First-principles data

Compound & Space group & Functional & Bulk modulus [GPa] \\
\hline
hexagonal SiSn & P-6m2 & PET-OMat-S (machine-learned potential) & 53 \\
tetragonal Al$_{2}$PAs & P-4m2 & DFT (PBEsol) & 79 \\